formula, space group, functional, result
rhombohedral EuKS2, R-3m, r2SCAN+rVV10, K_0 42 GPa
triclinic silver neptunyl(V) selenite, P-1, r2SCAN meta-GGA, elastic stiffness constant C11 151 GPa; elastic stiffness constant C12 40.1 GPa; elastic stiffness constant C13 30.5 GPa; elastic stiffness constant C22 127 GPa; elastic stiffness constant C23 23.6 GPa; elastic stiffness constant C33 103 GPa